Computed values

G₀W₀@r²SCAN (with r²SCAN's spin-orbit coupling added) gives β-PbO (space group Pbcm) a calculated direct bandgap Eg,dir (G0W0 with SOC) of 3.42 eV and a calculated minimum direct gap minus fundamental gap from G0W0 with spin-orbit coupling of 0.33 eV.

G₀W₀@r²SCAN (with r²SCAN's spin-orbit coupling added) predicts that calcium tin oxide (Ca3Sn2O7) (space group Cmc2_1) has a calculated direct bandgap Eg,dir (G0W0 with SOC) of 5.22 eV and a calculated minimum direct gap minus fundamental gap from G0W0 with spin-orbit coupling of 0.06 eV.

G₀W₀@r²SCAN (with r²SCAN's spin-orbit coupling added) gives β-BiKSe2 a calculated direct bandgap Eg,dir (G0W0 with SOC) of 1.72 eV and a calculated minimum direct gap minus fundamental gap from G0W0 with spin-orbit coupling of 0.30 eV.

G₀W₀@r²SCAN gives scandium aluminum carbide (ScAl3C3) (space group Pnma) a calculated direct bandgap Eg,dir (G0W0 with SOC) of 1.13 eV and a calculated minimum direct gap minus fundamental gap from G0W0 with spin-orbit coupling of 0.09 eV.

G₀W₀@r²SCAN (with r²SCAN's spin-orbit coupling added) gives dimorphite (As4S3) a calculated direct bandgap Eg,dir (G0W0 with SOC) of 3.25 eV and a calculated minimum direct gap minus fundamental gap from G0W0 with spin-orbit coupling of 0.00 eV.

G₀W₀@r²SCAN (with r²SCAN's spin-orbit coupling added) gives Ca7Mg2Te4Se5 (space group P-3m1) a calculated direct bandgap Eg,dir (G0W0 with SOC) of 3.76 eV and a calculated minimum direct gap minus fundamental gap from G0W0 with spin-orbit coupling of 0.83 eV.

G₀W₀@r²SCAN (with r²SCAN's spin-orbit coupling added) predicts that silver zinc aluminum telluride (AgZn2AlTe4) (space group I-42m) has a calculated direct bandgap Eg,dir (G0W0 with SOC) of 2.12 eV and a calculated minimum direct gap minus fundamental gap from G0W0 with spin-orbit coupling of 0.00 eV.

G₀W₀@r²SCAN (with r²SCAN's spin-orbit coupling added) predicts that HfSr2GeO6 (space group I4/m) has a calculated direct bandgap Eg,dir (G0W0 with SOC) of 7.06 eV and a calculated minimum direct gap minus fundamental gap from G0W0 with spin-orbit coupling of 0.00 eV.

G₀W₀@r²SCAN (with r²SCAN's spin-orbit coupling added) gives cadmium zinc telluride (Cd2ZnTe3) (space group Cc) a calculated direct bandgap Eg,dir (G0W0 with SOC) of 1.74 eV and a calculated minimum direct gap minus fundamental gap from G0W0 with spin-orbit coupling of 0.00 eV.

G₀W₀@r²SCAN (with r²SCAN's spin-orbit coupling added) gives barium beryllium telluride (BaBeTe2) (space group I-42d) a calculated direct bandgap Eg,dir (G0W0 with SOC) of 2.16 eV and a calculated minimum direct gap minus fundamental gap from G0W0 with spin-orbit coupling of 0.00 eV.

G₀W₀@r²SCAN (with r²SCAN's spin-orbit coupling added) predicts that NbSb3O8 (space group P-1) has a calculated direct bandgap Eg,dir (G0W0 with SOC) of 3.93 eV and a calculated minimum direct gap minus fundamental gap from G0W0 with spin-orbit coupling of 0.39 eV.

G₀W₀@r²SCAN (with r²SCAN's spin-orbit coupling added) predicts that sodium magnesium niobium oxide (Na3Mg2NbO6) (space group P6_322) has a calculated direct bandgap Eg,dir (G0W0 with SOC) of 6.35 eV and a calculated minimum direct gap minus fundamental gap from G0W0 with spin-orbit coupling of 0.00 eV.

G₀W₀@r²SCAN (with r²SCAN's spin-orbit coupling added) gives CdMgSr3Sb2Te2 (space group P3m1) a calculated direct bandgap Eg,dir (G0W0 with SOC) of 1.66 eV and a calculated minimum direct gap minus fundamental gap from G0W0 with spin-orbit coupling of 0.00 eV.

G₀W₀@r²SCAN (with r²SCAN's spin-orbit coupling added) gives Zn6Ba5Li5K6RbGeF36 (space group Cm) a calculated direct bandgap Eg,dir (G0W0 with SOC) of 7.49 eV and a calculated minimum direct gap minus fundamental gap from G0W0 with spin-orbit coupling of 0.05 eV.

G₀W₀@r²SCAN (with r²SCAN's spin-orbit coupling added) gives yttrium selenide (Y2Se3) (space group P-3m1) a calculated direct bandgap Eg,dir (G0W0 with SOC) of 3.63 eV and a calculated minimum direct gap minus fundamental gap from G0W0 with spin-orbit coupling of 0.74 eV.

G₀W₀@r²SCAN gives BeSiN2 (space group Pna2_1) a calculated direct bandgap Eg,dir (G0W0 with SOC) of 7.75 eV and a calculated minimum direct gap minus fundamental gap from G0W0 with spin-orbit coupling of 0.18 eV.

G₀W₀@r²SCAN (with r²SCAN's spin-orbit coupling added) gives SnBa2Se3F2 (space group Pnma) a calculated direct bandgap Eg,dir (G0W0 with SOC) of 3.27 eV and a calculated minimum direct gap minus fundamental gap from G0W0 with spin-orbit coupling of 0.00 eV.

G₀W₀@r²SCAN (with r²SCAN's spin-orbit coupling added) predicts that AgLaOTe (space group P4/nmm) has a calculated direct bandgap Eg,dir (G0W0 with SOC) of 2.46 eV and a calculated minimum direct gap minus fundamental gap from G0W0 with spin-orbit coupling of 0.00 eV.

G₀W₀@r²SCAN (with r²SCAN's spin-orbit coupling added) predicts that Al5LiAs4Se2 (space group Pmc2_1) has a calculated direct bandgap Eg,dir (G0W0 with SOC) of 3.04 eV and a calculated minimum direct gap minus fundamental gap from G0W0 with spin-orbit coupling of 0.07 eV.

G₀W₀@r²SCAN (with r²SCAN's spin-orbit coupling added) predicts that AlZnMgLiS4 (space group I-4) has a calculated direct bandgap Eg,dir (G0W0 with SOC) of 5.35 eV and a calculated minimum direct gap minus fundamental gap from G0W0 with spin-orbit coupling of 0.00 eV.

G₀W₀@r²SCAN (with r²SCAN's spin-orbit coupling added) gives mercury zinc beryllium telluride (Hg3Zn2Be5Te10) (space group C222) a calculated direct bandgap Eg,dir (G0W0 with SOC) of 2.10 eV and a calculated minimum direct gap minus fundamental gap from G0W0 with spin-orbit coupling of 0.05 eV.

G₀W₀@r²SCAN (with r²SCAN's spin-orbit coupling added) predicts that Ag4(SO4)Te (space group P213) has a calculated direct bandgap Eg,dir (G0W0 with SOC) of 1.93 eV and a calculated minimum direct gap minus fundamental gap from G0W0 with spin-orbit coupling of 0.04 eV.

G₀W₀@r²SCAN (with r²SCAN's spin-orbit coupling added) gives Be3Zn4H4Te5 (space group C2) a calculated direct bandgap Eg,dir (G0W0 with SOC) of 3.34 eV and a calculated minimum direct gap minus fundamental gap from G0W0 with spin-orbit coupling of 0.01 eV.

G₀W₀@r²SCAN (with r²SCAN's spin-orbit coupling added) gives MgGa2SiAs4 (space group I-42m) a calculated direct bandgap Eg,dir (G0W0 with SOC) of 1.71 eV and a calculated minimum direct gap minus fundamental gap from G0W0 with spin-orbit coupling of 0.00 eV.